We ran BEEF-vdW on Au replacing Ni (10-fold site) in Ni3CoGeSi3 in Pmm2 (1/12 substitution) (remark: doubtful: it includes the strain energy of another functional's geometry) and found that its ΔE_sub is 1.83 eV.
When Au replacing Zn in ZnIr3V2 in P4/mmm (1/4 substitution) is calculated with r2SCAN meta-GGA, the ΔE_sub is 1.39 eV.
When B replacing Zn in wurtzite-derived zinc silicon nitride (1/8 substitution) is calculated with r2SCAN meta-GGA, the ΔE_sub is 3.49 eV.
We ran SevenNet-l3i5 (machine-learned potential) on F replacing O (site 4 of 4) in Sn3HfO8 in P2 (1/16 substitution) and found that its ΔE_sub is -0.11 eV.
When Hf replacing Y (site 1 of 2) in In5Y4La in P4/mmm (1/16 substitution) is calculated with HSE06 hybrid DFT (remark: doubtful: it includes the strain energy of another functional's geometry), the ΔE_sub is 1.43 eV.
We ran HSE06 hybrid DFT on Sr replacing Ca in MnCaF6 in P312 (1/6 substitution) and found that its ΔE_sub is -0.09 eV.
We ran r2SCAN+rVV10 on Mg replacing Ca in AuCaSrN in P21/m (1/8 substitution) and found that its ΔE_sub is 0.55 eV.
We ran BLYP on Mn substituting for Cu in MgCu4Bi in F-43m (1 in 16) (remark: doubtful: it includes the strain energy of another functional's geometry) and found that its ΔE_sub is 0.40 eV.
We ran WC on Sn replacing Ga in GaCdSbTe in R3m (1/7 substitution) (remark: doubtful: it includes the strain energy of another functional's geometry) and found that its ΔE_sub is 0.78 eV.
We ran AM05 on Zr substituting for Al in B2 RuAl in Pm-3m (1 in 16) (remark: doubtful: it includes the strain energy of another functional's geometry) and found that its ΔE_sub is -0.12 eV.
We ran r2SCAN meta-GGA on As substituting for Se (next to 1 Y) in Ba2YInSe5 in P21 (1 in 20) and found that its ΔE_sub is 2.76 eV.
When Ba replacing Sr in Sn4Zn3CaSr2 in C222 (1/6 substitution) is calculated with r2SCAN meta-GGA, the ΔE_sub is -0.26 eV.